{"formula": "CsCl-type AgY", "case": "neutral yttrium-on-silver antisite defect (Y_Ag), 32-atom cell", "xc": "DFT (r2SCAN)", "mean outward shift of the defect site's first shell of neighbours [Å]": 0.147, "largest shift of a host atom [Å]": 0.180}
{"formula": "Ni2PdCoFe4", "sg": "No. 6", "case": "neutral iron-on-cobalt antisite defect (Fe_Co) (site 2 of 2), 48-atom cell", "xc": "DFT-PBEsol", "mean outward shift of the defect site's first shell of neighbours [Å]": 0.004, "largest shift of a host atom [Å]": 0.026}
{"formula": "Ta3NbW2C3", "sg": "P3m1", "case": "neutral W vacancy (site 1 of 2), 36-atom cell", "xc": "DFT (r2SCAN)", "mean outward shift of the defect site's first shell of neighbours [Å]": -0.031, "largest shift of a host atom [Å]": 0.084}
{"formula": "Hf2InSc2N5", "sg": "No. 12", "case": "neutral vacancy on the nitrogen sublattice (V_N) (next to 3 Hf and 3 In), 30-atom cell", "xc": "DFT-PBEsol", "mean outward shift of the defect site's first shell of neighbours [Å]": -0.001, "largest shift of a host atom [Å]": 0.371}
{"formula": "RaCd2P2", "sg": "I4/mmm", "case": "neutral P vacancy, 25-atom cell", "xc": "DFT (r2SCAN)", "mean outward shift of the defect site's first shell of neighbours [Å]": -0.174, "largest shift of a host atom [Å]": 0.179}
{"formula": "ZnPtHfMg", "sg": "No. 216", "case": "neutral hafnium-on-platinum antisite defect (Hf_Pt), 32-atom cell", "xc": "DFT (r2SCAN)", "mean outward shift of the defect site's first shell of neighbours [Å]": 0.126, "largest shift of a host atom [Å]": 0.162}
{"formula": "MoSi5C6", "sg": "No. 156", "case": "neutral vacancy on the silicon sublattice (V_Si) (site 3 of 5), 48-atom cell", "xc": "DFT (r2SCAN)", "mean outward shift of the defect site's first shell of neighbours [Å]": 0.282, "largest shift of a host atom [Å]": 0.339}
{"formula": "RuWTi2", "sg": "No. 123", "case": "neutral ruthenium-on-tungsten antisite defect (Ru_W), 32-atom cell", "xc": "DFT (r2SCAN)", "mean outward shift of the defect site's first shell of neighbours [Å]": -0.037, "largest shift of a host atom [Å]": 0.049}
{"formula": "Al5CuPtSr", "sg": "No. 44", "case": "neutral aluminum-on-platinum antisite defect (Al_Pt), 32-atom cell", "xc": "DFT (r2SCAN)", "mean outward shift of the defect site's first shell of neighbours [Å]": 0.065, "largest shift of a host atom [Å]": 0.119}
{"formula": "CuNi2Ti", "sg": "No. 123", "case": "neutral titanium-on-nickel antisite defect (Ti_Ni), 32-atom cell", "xc": "DFT (r2SCAN)", "mean outward shift of the defect site's first shell of neighbours [Å]": 0.072, "largest shift of a host atom [Å]": 0.105}
{"formula": "TiTa3Mg4N8", "sg": "No. 166", "case": "neutral vacancy on the magnesium sublattice (V_Mg) (site 1 of 2), 32-atom cell", "xc": "DFT (r2SCAN)", "mean outward shift of the defect site's first shell of neighbours [Å]": 0.101, "largest shift of a host atom [Å]": 0.108}
{"formula": "Nb5TiC6", "sg": "C2/m", "case": "neutral Nb vacancy (site 3 of 3), 36-atom cell", "xc": "DFT (r2SCAN)", "mean outward shift of the defect site's first shell of neighbours [Å]": 0.048, "largest shift of a host atom [Å]": 0.117}